DFT results

r²SCAN+rVV10 with HSE06 band edges run on Co(0001)/scheelite-structured BaWO₄(101) finished: electron barrier = 2.45 eV
r²SCAN+rVV10 with HSE06 band edges run on ML PtS₂ in contact with WSi₂(110) (remark: the sheet didn't stay whole; this method failed a lab check: a barrier's change between two contacts, against spectra) finished: electron barrier = 1.453 eV, hole barrier = 1.197 eV
r²SCAN with HSE06 band edges run on SiGe(110)/PdGe interface finished: electron barrier = 0.69 eV, hole barrier = 0.34 eV
r²SCAN+rVV10 with HSE06 band edges run on P42/mnm IrO2(110) on I-42d CuPN2(101) (remark: this method failed a lab check: a barrier's change between two metals on one substrate) finished: electron barrier = 2.01 eV, hole barrier = 1.28 eV
r²SCAN+rVV10 with HSE06 band edges run on orthorhombic Ru₅Si₃(110)/cubic Li₂Te(111) contact (remark: this method failed a lab check: a barrier's change between two metals on one substrate) finished: electron barrier = 0.87 eV, hole barrier = 2.05 eV
r²SCAN+rVV10 with HSE06 band edges run on I41/amd Sn(100) on I-42d AgGaSe2(101) (remark: this method failed a lab check: a barrier's change between two metals on one substrate) finished: electron barrier = 0.42 eV, hole barrier = 0.97 eV
r²SCAN with HSE06 band edges run on Si(111)/PdSb₂ interface (remark: this method failed its lab check) finished: electron barrier = 0.71 eV, hole barrier = 0.41 eV
r²SCAN with HSE06 band edges run on Ti2AlN on AlN(0001) (remark: this method failed its lab check) finished: electron barrier = 3.88 eV, hole barrier = 1.73 eV
r²SCAN with HSE06 band edges run on SiGe(001)/OsB₂ interface (remark: this method failed its lab check) finished: electron barrier = 0.67 eV, hole barrier = 0.36 eV
r²SCAN+rVV10 with HSE06 band edges run on cubic CoGa(110)/orthorhombic AlGaN₂(100) [wurtzite (11-20)] contact (remark: this method failed a lab check: a barrier's change between two metals on one substrate) finished: electron barrier = 2.15 eV, hole barrier = 2.23 eV
r²SCAN with HSE06 band edges run on ZrN on AlGaAs2(001) (remark: this method failed a lab check: a barrier's change between two contacts on one III–V crystal; this method failed a lab check: a barrier's change between two nitrides or other such compounds on Si or Ge) finished: electron barrier = 1.06 eV, hole barrier = 0.68 eV
r²SCAN+rVV10 with HSE06 band edges run on cubic ThN(100)/hexagonal BeO(10-10) contact (remark: this method failed a lab check: a barrier's change between two metals on one substrate) finished: electron barrier = 3.55 eV, hole barrier = 6.04 eV
r²SCAN with HSE06 band edges run on WB2 on H-terminated diamond(001) (remark: this method failed its lab check) finished: electron barrier = 4.91 eV, hole barrier = 0.39 eV
r²SCAN+rVV10 with HSE06 band edges run on orthorhombic Ir₂Si(001)/fluorite CaF₂(110) contact (remark: this method failed a lab check: a barrier's change between two metals on one substrate) finished: electron barrier = 4.16 eV, hole barrier = 5.33 eV
r²SCAN with HSE06 band edges run on AlN(0001)/Ti₅Si₃ interface (remark: this method failed its lab check) finished: electron barrier = 1.98 eV, hole barrier = 3.63 eV
r²SCAN+rVV10 with HSE06 band edges run on Cu₃Au(111)/matlockite-structured BiOCl(001) finished: electron barrier = 0.02 eV
r²SCAN+rVV10 with HSE06 band edges run on MAX-phase Ti₂AlN(0001)/rhombohedral Ca₂Pt₃O₈(0001) contact (remark: this method failed a lab check: a barrier's change between two metals on one substrate) finished: electron barrier = 1.73 eV, hole barrier = 1.24 eV
r²SCAN+rVV10 with HSE06 band edges run on ML WS₂ in contact with V(100) (remark: the sheet didn't stay whole; this method failed a lab check: a barrier's change between two contacts, against spectra) finished: electron barrier = 0.857 eV, hole barrier = 1.209 eV
r²SCAN+rVV10 with HSE06 band edges run on P42/mnm CoGa3(100) on F-43m CdTe(110) (remark: this method failed a lab check: a barrier's change between two metals on one substrate) finished: electron barrier = 0.28 eV, hole barrier = 1.01 eV
r²SCAN+rVV10 with HSE06 band edges run on CuPd(110)/zircon-structured HfSiO₄(101) finished: electron barrier = 4.01 eV
r²SCAN+rVV10 with HSE06 band edges run on hexagonal Mo₂GaC(10-10)/cubic InP(110) contact (remark: this method failed a lab check: a barrier's change between two metals on one substrate) finished: electron barrier = 0.18 eV, hole barrier = 1.21 eV
hybrid DFT (HSE06) run on H as an interstitial at the interface of NiGe(001) on Ge(001), 1.03×10¹⁴ per cm² (remark: the Fermi level reaches a band edge; an idealized interface; the same calculation in r2SCAN failed its lab check) finished: electron barrier = 0.72 eV, hole barrier = 0.02 eV
DFT (r2SCAN) run on La in place of Ti at the interface of C49-TiSi2(131) on Si(111), 1.3×10¹⁴ per cm² (remark: an idealized interface; this method failed its lab check) finished: electron barrier = 0.57 eV, hole barrier = 0.21 eV
r²SCAN+rVV10 with HSE06 band edges run on hexagonal Ti₂InN(10-10)/tetragonal MgF₂(100) contact (remark: this method failed a lab check: a barrier's change between two metals on one substrate) finished: electron barrier = 2.13 eV, hole barrier = 7.51 eV
r²SCAN+rVV10 with HSE06 band edges run on cubic PtAl(100)/orthorhombic InPO₄(011) contact (remark: this method failed a lab check: a barrier's change between two metals on one substrate) finished: electron barrier = 1.41 eV, hole barrier = 3.12 eV
r²SCAN+rVV10 with HSE06 band edges run on Ir(001)/B-type pentoxide-structured Nb₂O₅(110) finished: electron barrier = 1.43 eV
r²SCAN+rVV10 with HSE06 band edges run on hexagonal NbSe₂(0001)/orthorhombic Bi₂TeO₆(110) contact (remark: this method failed a lab check: a barrier's change between two metals on one substrate) finished: electron barrier = 1.55 eV, hole barrier = 1.42 eV
r²SCAN with HSE06 band edges run on MgAu on ZnO(10-10) (remark: this method failed its lab check) finished: electron barrier = -0.03 eV, hole barrier = 2.53 eV
r²SCAN+rVV10 with HSE06 band edges run on ML MoSi₂N₄ in contact with HfSiS (remark: this method failed a lab check: a barrier's change between two contacts, against spectra) finished: electron barrier = 1.18 eV, hole barrier = 1.197 eV
DFT (r2SCAN) run on P_As substitutional defect at the interface between TiN(001) and In₀.₅Ga₀.₅As(001), 1.44 × 10¹⁴ atoms per square centimeter (remark: the Fermi level reaches a band edge; an idealized interface; this method failed its lab check on Si and Ge) finished: electron barrier = -0.28 eV, hole barrier = 0.57 eV
r²SCAN with HSE06 band edges run on GaN(10-10)/Ni₃Sb interface (remark: this method failed its lab check) finished: electron barrier = 1.17 eV, hole barrier = 1.98 eV
r²SCAN+rVV10 with HSE06 band edges run on tetragonal CuAl₂(110)/cubic C(100) contact (remark: this method failed a lab check: a barrier's change between two metals on one substrate) finished: electron barrier = 4.53 eV, hole barrier = 0.77 eV